Calculated properties

* Nb2ZrHfSi2 [I4mm], (100) surface, 5.7 Å film: DFT-r2SCAN average nearest-neighbour interatomic distance 2.688 Å, vertical distance between the film's topmost and bottommost nuclei 4.014 Å, shortest interatomic contact 2.624 Å
* Pt2Mo [Immm], (001) surface, 4.1 Å film: DFT-r2SCAN average nearest-neighbour interatomic distance 2.763 Å, vertical distance between the film's topmost and bottommost nuclei 2.785 Å, shortest interatomic contact 2.763 Å
* AlIr2NbCa [I-4m2], (100) surface, 8.3 Å film: DFT-r2SCAN average nearest-neighbour interatomic distance 2.601 Å, vertical distance between the film's topmost and bottommost nuclei 6.194 Å, shortest interatomic contact 2.444 Å
* SnBeSb2 [I-42d], (110) surface, 14.9 Å film: DFT-r2SCAN average nearest-neighbour interatomic distance 2.539 Å, vertical distance between the film's topmost and bottommost nuclei 13.53 Å, shortest interatomic contact 2.409 Å
* roterbärite (BiPdCuSe3), (010) surface, 11.9 Å film: DFT-r2SCAN average nearest-neighbour interatomic distance 2.445 Å, vertical distance between the film's topmost and bottommost nuclei 10.50 Å, shortest interatomic contact 2.336 Å
* Al2TaTiC4 [C2/m], (010) surface, 6.2 Å film: DFT-r2SCAN average nearest-neighbour interatomic distance 2.053 Å, vertical distance between the film's topmost and bottommost nuclei 4.921 Å, shortest interatomic contact 1.993 Å
* RuLa2Si [R3m], (11-20) surface, 10.4 Å film: DFT-r2SCAN average nearest-neighbour interatomic distance 2.606 Å, vertical distance between the film's topmost and bottommost nuclei 8.821 Å, shortest interatomic contact 2.370 Å
* AlLa2Si, (110)-oriented film, about 10 Å thick (on the ordered crystal's own axes), with Ce for the outermost La: DFT-PBEsol average nearest-neighbour interatomic distance 2.758 Å, thickness between the outermost atoms 9.173 Å, distance from a substituent to the closest unsubstituted atom of the slab 2.874 Å
* hcp ruthenium [P63/mmc], (10-11) surface, 6.1 Å film: DFT-r2SCAN average nearest-neighbour interatomic distance 2.559 Å, vertical distance between the film's topmost and bottommost nuclei 4.276 Å, shortest interatomic contact 2.531 Å
* MnTiSb [P4/nmm], (100) surface, 4.1 Å film: DFT-PBEsol average nearest-neighbour interatomic distance 2.234 Å, vertical distance between the film's topmost and bottommost nuclei 2.578 Å, shortest interatomic contact 2.067 Å
* Ca2CuFeO3S [P4/nmm], (100) surface, 9.4 Å film: DFT-PBEsol average nearest-neighbour interatomic distance 2.076 Å, vertical distance between the film's topmost and bottommost nuclei 7.987 Å, shortest interatomic contact 1.834 Å
* TiScGe4 [Amm2], (010) surface, 9.3 Å film: DFT-r2SCAN average nearest-neighbour interatomic distance 2.614 Å, vertical distance between the film's topmost and bottommost nuclei 7.814 Å, shortest interatomic contact 2.469 Å
* InSc2Mg [Pmmm], (110) surface, 10.3 Å film: DFT-r2SCAN average nearest-neighbour interatomic distance 3.094 Å, vertical distance between the film's topmost and bottommost nuclei 8.006 Å, shortest interatomic contact 3.058 Å
* Pt4Sr3Ge2 [C2/m], (110) surface, 7.9 Å film: DFT-r2SCAN average nearest-neighbour interatomic distance 2.618 Å, vertical distance between the film's topmost and bottommost nuclei 6.715 Å, shortest interatomic contact 2.391 Å
* CrCu2Se4 [P-42m], 2D form, 2 layers: r²SCAN+rVV10 average nearest-neighbour interatomic distance 2.291 Å, thickness between the outermost atoms 8.212 Å, average interlayer spacing 5.427 Å
* Ni4Pd5 [Immm], (010) surface, 8.0 Å film: DFT-r2SCAN average nearest-neighbour interatomic distance 2.535 Å, vertical distance between the film's topmost and bottommost nuclei 6.802 Å, shortest interatomic contact 2.482 Å